{"formula": "monoclinic CuNiMnTe₃", "sg": "P2₁/m, No. 11", "xc": "r²SCAN+rVV10", "average QTAIM atomic volume of Cu [Å3]": 13.9, "average QTAIM atomic volume of Ni [Å3]": 12.5, "average QTAIM atomic volume of Mn [Å3]": 12.1, "average QTAIM atomic volume of Te [Å3]": 32.8}
{"formula": "hexagonal Mg₂PdGa₃", "sg": "P6₃/mmc, No. 194", "xc": "r²SCAN", "Drude plasma frequency [eV]": 5.46, "root mean square (RMS) electron velocity on the Fermi surface [×10⁵ m/s]": 9.34, "resistivity–mean free path product (ρλ) [×10⁻¹⁶ Ω m²]": 16.8, "smallest intraband plasma frequency [eV]": 5.38, "Drude plasma energy (maximum over directions) [eV]": 5.49, "electrical resistivity times electron mean free path (ρ·λ) for transport along the best axis [×10⁻¹⁶ Ω m²]": 16.1}
{"formula": "orthorhombic Rb₂UF₈", "sg": "Imm2, No. 44", "xc": "r²SCAN", "volume [Å3/atom]": 17.9}
{"formula": "rhombohedral Rb₆SnBr₈", "sg": "R-3, No. 148", "xc": "r²SCAN+rVV10", "minimum Sn–Br interatomic distance [angstrom]": 2.99, "minimum Rb–Br interatomic distance [angstrom]": 3.41}
{"formula": "orthorhombic UCm₂N₄", "sg": "Pbam, No. 55", "xc": "r²SCAN", "average QTAIM atomic volume of U [Å3]": 15.1, "average QTAIM atomic volume of Cm [Å3]": 17.6, "average QTAIM atomic volume of N [Å3]": 13.6}
{"formula": "trigonal YScCSe", "sg": "P-3m1, No. 164", "xc": "r²SCAN", "4d-projected local density of states at the Fermi level per eV per yttrium atom": 0.038, "3d-projected local density of states at the Fermi level per eV per scandium atom": 0.019, "2p-projected local density of states at the Fermi level per eV per carbon atom": 0.010, "4p-projected local density of states at the Fermi level per eV per selenium atom": 0.012}
{"formula": "cubic Tl₆VBr₈", "sg": "Fm-3m, No. 225", "xc": "r²SCAN+U+rVV10 shifted to the HSE06 gap", "coefficient of direct absorption for 589 nm light [per μm]": 0.00, "ideal PCE at 0.5 μm absorber thickness (direct transitions only) [%]": 4.7}
{"formula": "orthorhombic Sc₃ZnGa", "sg": "Cmcm, No. 63", "xc": "r²SCAN", "minimum Sc–Zn interatomic distance [angstrom]": 2.86, "minimum Sc–Ga interatomic distance [angstrom]": 2.88}